We ran PBEsol on HSE06 geometries on a Ni dopant on an Y site (Ni_Y) in cubic yttrium(III) oxide (charge 0, spin 1/2, on the Y site with 6 O at a mean 2.28 Å, about Ci symmetry, nucleus: Y with 6 O at 2.24 to 2.34 Å, 3.4 Å from the atom with the most spin, mean of 2 alike) (remark: hardly checked against measurements for such a metal; the isotropic part lacks core polarization) and found that its isotropic ⁸⁹Y hyperfine coupling a is -0.23 MHz and its axial ⁸⁹Y hyperfine coupling b (A∥ = a + 2b) is 0.08 MHz.
When the complex formed by a F dopant on an O site and an Y dopant on a Hf site (F_O–Y_Hf) in monoclinic hafnium dioxide (P2_1/c) (charge +1, spin 1/2, on the O site with 3 Hf at a mean 2.08 Å, about C1 symmetry, nucleus: Y with 6 O at 2.15 to 2.40 Å and 1 F at 2.23 Å, part of the defect, 2.4 Å from the atom with the most spin) is calculated with DD-PBE0 on HSE06 geometries (remark: the isotropic part lacks core polarization), the isotropic ⁸⁹Y hyperfine coupling a is 1.05 MHz and the axial ⁸⁹Y hyperfine coupling b (A∥ = a + 2b) is -1.06 MHz.
When the complex formed by an Y dopant on a Zr site and an Y dopant on a Zr site (Y_Zr–Y_Zr) in ordered Hf0.5Zr0.5O2 (Pc) (polar orthorhombic phase, Hf and Zr in alternate (001) planes, charge -1, spin 1/2, about C1 symmetry, nucleus: Y with 7 O at 2.16 to 2.35 Å, part of the defect, 4.43 Å from the atom with the most spin) is calculated with DD-PBE0 on HSE06 geometries (remark: this charge is never the stable one; the isotropic part lacks core polarization), the isotropic ⁸⁹Y hyperfine coupling a is -0.47 MHz and the axial ⁸⁹Y hyperfine coupling b (A∥ = a + 2b) is -0.15 MHz.